iron palladium silicide (FePdSi2) [P2_1], (001) surface, film thickness 14.0 Å by GGA-PBE (remark: doubtful) -> surface energy σ 1.6 J/m²
RhNiAl2 [P4/mmm], (110) surface, 6.2 Å film by GGA-PBEsol -> surface energy σ 1.9 J/m²
barium mercury oxide (BaHgO2) [R-3m], (11-20) surface, film thickness 8.4 Å by PBEsol+D3(BJ) -> surface energy σ 0.7 J/m²
V-Al compound VAl [P4/mmm], (110) surface, film thickness 7.6 Å by GGA-PBE -> surface energy σ 1.8 J/m²
MnP-type PtSi (010) surface, film thickness 7.3 Å by PET-OMat-S (machine-learned potential) -> surface energy σ 1.4 J/m²
C49 HfSi2 [Cmcm], (001) surface, 3.6 Å film by PET-OMat-S (machine-learned potential) -> surface energy σ 1.5 J/m²
Ag (001) surface, film thickness 8.1 Å by GGA-PBEsol -> surface energy σ 1.1 J/m² [expt.: Ag (Fm-3m): mean surface energy = 1.14 J/m²]
Ag-Cu-Al compound AgCuAl3 [P3m1], (11-20) surface, film thickness 8.4 Å by GGA-PBE (remark: doubtful: it includes the strain energy of another functional's geometry) -> surface energy σ 0.7 J/m²
galena (PbS), (110) surface, film thickness 10.6 Å by PET-OMat-S (machine-learned potential) -> surface energy σ 0.5 J/m²
Nb2AsP (010) surface [Imm2], film thickness 5.1 Å by GGA-PBE (remark: doubtful: it includes the strain energy of another functional's geometry) -> surface energy σ 2.5 J/m²
Fe [Fm-3m], (001) surface, 13.6 Å film by GGA-PBE (remark: doubtful: it includes the strain energy of another functional's geometry) -> surface energy σ 3.7 J/m² [expt.: Fe (α (bcc), Im-3m): mean surface energy = 2.2 J/m²]
Fe-Ni compound Fe2Ni [P-3m1], (10-10) surface, film thickness 13.5 Å by PET-OMat-S (machine-learned potential) -> surface energy σ 2.2 J/m²
Si4CGe3 (010) surface [Cm], film thickness 9.2 Å by GGA-PBE (remark: doubtful: it includes the strain energy of another functional's geometry) -> surface energy σ 0.8 J/m²
tungsten molybdenum germanide (WMoGe2) [P-3m1], (10-10) surface, film thickness 5.4 Å by GGA-PBEsol -> surface energy σ 1.7 J/m²
AlB2-type YB2 (11-20) surface [P6/mmm], film thickness 11.5 Å by GGA-PBEsol -> surface energy σ 2.3 J/m²
tungsten molybdenum carbide (WMo2C3) [P-6m2], (11-20) surface, film thickness 8.6 Å by GGA-PBE (remark: doubtful: it includes the strain energy of another functional's geometry) -> surface energy σ 3.6 J/m²